Computed values

Ru(tmm)(CO)3 adsorbed on Ru(10-15) precovered with 11.8 H per nm², 1.69 nm² cell, tmm: trimethylenemethane | r2SCAN+rVV10//rev-vdW-DF2 (remark: the same calculation in rev-vdW-DF2 missed its lab check on clean surfaces; a ligand is bound by another atom than usual) | chemisorption or physisorption energy (negative if bound): -4.13 eV
TiCl4 on Si/Ti-terminated Ti5Si3(0001) | r2SCAN+rVV10//rev-vdW-DF2 (remark: the same calculation in rev-vdW-DF2 missed its lab check; run without spin, with rev-vdW-DF2's change with spin added; the program warned about an electronic state) | chemisorption or physisorption energy (negative if bound): -2.92 eV | formation energy referenced to solid Ti and gas-phase HCl and H2: -7.97 eV
Si2H6 adsorbed on Ru/Si-terminated CsCl-type RuSi(110) precovered with 3.1 PF3 per nm², supercell area of 0.97 nm² | RPBE//rev-vdW-DF2 (remark: the same calculation in rev-vdW-DF2 missed its lab check on clean surfaces; an adsorbate has partly split; it may split as it lands) | chemisorption or physisorption energy (negative if bound): -0.58 eV | change in adsorption energy relative to the clean surface (positive = weaker binding): 1.19 eV
SiMe3(NHSiMe3) adsorbed on bare rutile SnO2(110), molecular adsorption, coverage 0.78 nm⁻² | HSE06-D3//r2SCAN+rVV10 (remark: not checked against measurements; depends on the slab's thickness; at best metastable, as a reacted form is lower in r2SCAN+rVV10) | E_slab+ads − E_slab − E_ads,free: -2.42 eV
MoO2Cl2 adsorbed at the bare (001) facet of anatase-phase TiO2, molecular adsorption, coverage 0.78 nm⁻² | HSE06-D3//r2SCAN+rVV10 (remark: not checked against measurements; partly dissociated, with a bond stretched by over 18%; the real surface's reconstruction is left out; the surface is metastable, as it has a lower form; a bond of the surface opens) | E_slab+ads − E_slab − E_ads,free: -3.79 eV
I(ads) on Rh(111) predosed with F to 11.9 atoms per nm², supercell area of 1.01 nm² | optB88-vdW//rev-vdW-DF2 (remark: the same calculation in rev-vdW-DF2 missed its lab check on clean surfaces) | chemisorption or physisorption energy (negative if bound): -2.34 eV | change in adsorption energy relative to the clean surface (positive = weaker binding): 0.97 eV
NO adsorbed on Mo(110) with an Cl precoverage of 8.9 nm⁻², supercell area of 1.12 nm² | r2SCAN+rVV10//rev-vdW-DF2 (remark: the same calculation in rev-vdW-DF2 missed its lab check on clean surfaces) | chemisorption or physisorption energy (negative if bound): -2.45 eV | change in adsorption energy relative to the clean surface (positive = weaker binding): 1.51 eV
SiMe3Cl adsorbed on GaN(10-10), with one NH2 on each top Ga and one H on each top N, molecular adsorption, coverage 1.01 nm⁻² | r2SCAN+rVV10 (remark: not checked against measurements) | E_slab+ads − E_slab − E_ads,free: -0.45 eV
adsorbed SiH2I2 on the silicon-terminated (111) surface of NiSi2 already bearing 1.7 PF3 per square nanometer, supercell area of 1.15 nm² | RPBE//rev-vdW-DF2 (remark: the same calculation in rev-vdW-DF2 missed its lab check on clean surfaces; an adsorbed state may be short-lived) | chemisorption or physisorption energy (negative if bound): 0.26 eV | change in adsorption energy relative to the clean surface (positive = weaker binding): 0.01 eV
aniline adsorbed on fluorinated rutile GeO2(110), with 5.6 terminal F and 5.6 bridging F per nm², molecular adsorption, coverage 0.93 nm⁻² | rev-vdW-DF2//r2SCAN+rVV10 (remark: not checked against measurements; the gap nearly closes, so it's sensitive to the cell and method; depends on the slab's thickness) | E_slab+ads − E_slab − E_ads,free: -1.12 eV
N2H4 adsorbed on the Ir(111) surface precovered with 7.8 × 10^14 CO/cm², supercell area of 1.03 nm² | RPBE//rev-vdW-DF2 (remark: the same calculation in rev-vdW-DF2 missed its lab check on clean surfaces; the layer rearranges into a higher form than its reference, and a lower one may exist) | chemisorption or physisorption energy (negative if bound): -0.02 eV | change in adsorption energy relative to the clean surface (positive = weaker binding): 0.72 eV
chlorine adatom on Si-terminated WSi2(112) (tetragonal) bearing 4.0 preadsorbed N(CH3)2 groups per square nanometre, supercell area of 1.24 nm² | rev-vdW-DF2 (remark: this method missed its lab check on clean surfaces) | chemisorption or physisorption energy (negative if bound): -3.72 eV | change in adsorption energy relative to the clean surface (positive = weaker binding): 0.10 eV